Computed values

formula & case & method & remark & result \\
\hline
HfSiO$_{4}$ with an amorphous structure & reaction Hf-O + CH3OH → Hf-OCH3 + H-O of one molecule with one Hf-O bond, at one 1.87 Å bond picked for a low product, with the attacked Hf bonded to 6 O, and the leaving O to 2 Hf at an angle of 149° to the bond & transition-state theory on r2SCAN+rVV10 & not checked against measurements; a learned potential made the glass; other bonds change too; the search is unsure in glasses with a metal; the attacked bond doesn't fully break; no tunnelling or back reaction & base-10 logarithm of the unimolecular rate constant in s⁻¹ for reaction of the pre-reactive complex at 400 °C 11.2; log10(r/s⁻¹) for the per-bond rate r at 400 °C and an equilibrium gas pressure of 1 bar 3.9; base-10 logarithm of the unimolecular rate constant in s⁻¹ for reaction of the pre-reactive complex at 900 °C 12.1; log10(r/s⁻¹) for the per-bond rate r at 900 °C and an equilibrium gas pressure of 1 bar 3.7 \\
amorphous ZrO2 & reaction Zr-O + H2S → Zr-SH + H-O of one molecule with one Zr-O bond, at one 2.18 Å bond picked as typical, with the attacked Zr bonded to 7 O, and the leaving O to 3 Zr at angles of 102° and 103° to the bond & transition-state theory on r2SCAN+rVV10 & not checked against measurements; a learned potential made the glass; other bonds change too; may be several orders of magnitude too high; the search is unsure in glasses with a metal; the attacked bond doesn't fully break; a higher saddle may lie on the way; no tunnelling or back reaction & base-10 logarithm of the unimolecular rate constant in s⁻¹ for reaction of the pre-reactive complex at 25 °C 5.4; log10(r/s⁻¹) for the per-bond rate r at 25 °C and an equilibrium gas pressure of 1 bar -65.0 \\
inward hopping of F atoms at the NiSi(111) surface with Ni/Si termination & axes b < a < c, the most weakly bound atom of an adsorbed layer of 10.4 F atoms/nm² (8 per cell), with the others left on the surface, from its most stable site on the surface to that up to 2.15 Å deep & BEEF-vdW + harmonic transition-state theory on rescaled rev-vdW-DF2 geometries and vibrations & not checked against measurements; metastable, as a structure with a displaced host atom lies lower; the saddle leads to a state with another adatom moved & log₁₀[k(200 °C)/s⁻¹] -22.6; log₁₀[k(300 °C)/s⁻¹] -16.5; log₁₀[k(400 °C)/s⁻¹] -12.1 \\
amorphous SiBCN (hydrogen content 8 at.%, cell composition Si$_{28}$B$_{24}$N$_{54}$C$_{8}$H$_{10}$) & reaction Si-N + CH3OH → Si-OCH3 + H-N of one molecule with one Si-N bond, at one 1.77 Å bond picked for a low transition state, with the attacked Si bonded to 3 N and 1 C, and the leaving N to 1 H, 1 B and 1 Si at angles of 108° and 146° to the bond & transition-state theory on r2SCAN+rVV10 & not checked against measurements; the glass is a bond-switching model; other bonds change too; this glass's gap and easiest reactions may be those of defects; no tunnelling or back reaction & base-10 logarithm of the unimolecular rate constant in s⁻¹ for reaction of the pre-reactive complex at 400 °C 12.0; log10(r/s⁻¹) for the per-bond rate r at 400 °C and an equilibrium gas pressure of 1 bar 4.6; base-10 logarithm of the unimolecular rate constant in s⁻¹ for reaction of the pre-reactive complex at 900 °C 12.5; log10(r/s⁻¹) for the per-bond rate r at 900 °C and an equilibrium gas pressure of 1 bar 4.5 \\
inward diffusion of P at the TiN(100) surface & 1.4 P atoms/nm², from its most stable site on the surface to that 2.15 to 4.3 Å deep & rev-vdW-DF2 + harmonic transition-state theory & not checked against measurements; the saddle leads to a state with a displaced host atom & log₁₀[k(200 °C)/s⁻¹] -87.7; log₁₀[k(300 °C)/s⁻¹] -70.3; log₁₀[k(400 °C)/s⁻¹] -58.1 \\
inward H diffusion at stepped Ru(10$\bar{1}$5) & the most weakly bound atom of an adsorbed layer of 9.9 H atoms/nm² (10 per cell), with the others left on the surface, from its most stable site on the surface to that up to 2.15 Å deep, no tunneling & r2SCAN+rVV10 + harmonic transition-state theory on rescaled rev-vdW-DF2 geometries and vibrations & not checked against measurements & log₁₀[k(200 °C)/s⁻¹] -0.1; log₁₀[k(300 °C)/s⁻¹] 2.2; log₁₀[k(400 °C)/s⁻¹] 3.8 \\
P ingress at the Si-terminated (110) face of Mo$_{3}$Si & 1.5 P atoms/nm², from its most stable site on the surface to that up to 2.15 Å deep & RPBE + harmonic transition-state theory on rescaled rev-vdW-DF2 geometries and vibrations & not checked against measurements; the saddle leads to a state with a displaced host atom & log₁₀[k(200 °C)/s⁻¹] -20.2; log₁₀[k(300 °C)/s⁻¹] -14.5; log₁₀[k(400 °C)/s⁻¹] -10.6 \\
outward diffusion of H at the Si/Ti-terminated Ti5Si3(0001) surface & the most weakly bound atom of an adsorbed layer of 10.4 H atoms/nm² (5 per cell), with the others left on the surface, from its most stable site 2.15 to 4.3 Å deep to that up to 2.15 Å deep, no tunneling & BEEF-vdW + harmonic transition-state theory on rescaled rev-vdW-DF2 geometries and vibrations & not checked against measurements & log₁₀[k(200 °C)/s⁻¹] 8.6; log₁₀[k(300 °C)/s⁻¹] 9.3; log₁₀[k(400 °C)/s⁻¹] 9.8 \\